Simulation summary

We ran HSE06 on r²SCAN geometries on an H atom (neighbours In at 1.76 Å (which has 4 O), Zn at 2.10 Å (4 O); nearest O at 2.50 and 2.60 Å) at interstitial H (charge -1; as H on metal; nearest metals In at 1.8 Å, Zn at 2.1 Å, In at 2.8 Å, Ga at 3.1 Å and Zn at 3.3 Å) in a-InGaZnO4 obtained at a quenching rate of 270 K ps⁻¹ (remark: such values missed their lab check, which had only other elements; a learned potential made the glass; usually not the lowest form at this charge; includes a lasting rearrangement of the glass) and found that its quadrupole coupling C_Q of ²H is 0.065 MHz and its field-gradient asymmetry η is 0.08. We ran rev-vdW-DF2//r²SCAN+rVV10 on (1,3-cyclohexadiene)(p-cymene)ruthenium adsorbed on a full inhibitor layer of (dimethylamino)trimethylsilane (bound by SiMe3(NMe2) → SiC5H14N* + ½ H2; 1.9 per nm²) on bare Ru(0001) (1.57 nm² cell) (remark: not checked against measurements) and found that its molecular adsorption energy (negative if bound) is -0.51 eV. We ran transition-state theory on optB88-vdW//r²SCAN+rVV10 on the reaction Ru(tmm)(CO)3 → Ru(tmm)(CO)2* + CO (Ru(tmm)(CO)3 = tricarbonyl(trimethylenemethane)ruthenium) at a full inhibitor layer of butylphosphonic acid (bound by BuPO3H2 + OH* → PC4H10O3* + H2O; 3.3 per nm²) on amorphous HfO2 with 6.7×10¹⁴ OH/cm² (surface cell area 1.19 nm², p = 10 Pa) (remark: not checked against measurements; a higher saddle may lie on the way; an unconfirmed saddle; an upper limit; assumes that the by-product leaves freely; one patch of a glass that a learned potential made; the final products' energy is unknown; with estimated vibrations) and found that its log10 of the net rate per site in s⁻¹, ignoring competing reactions (150 °C) is -29.6, its log10 of the net rate per site in s⁻¹, ignoring competing reactions (250 °C) is -24.1 and its log10 of the net rate per site in s⁻¹, ignoring competing reactions (350 °C) is -20.3. When the etch step (*O)3Si(CH3) + HCl(g) → (*O)3SiCl + CH4(g) (HCl replacing CH3) on a-SiO2 with 4.1 Si-CH3 groups/nm² (Si center with bond distances of 1.61, 1.64 and 1.66 Å to O and 1.84 Å to C before reaction, 1.84 Å bond cleaved, 1.45 nm² simulation cell) is calculated with HSE06-D3(BJ)//r²SCAN+rVV10 with a ωB97M-V cluster correction (remark: r2SCAN+rVV10 missed its lab check on barriers; may include the release of crowding strain; one patch of a glass that a learned potential made; one site of one small amorphous model), the activation barrier (from the adsorbed state) is 2.39 eV, the transition-state energy (relative to the separated reactants) is 2.02 eV and the reverse barrier (from the adsorbed products) is 3.24 eV.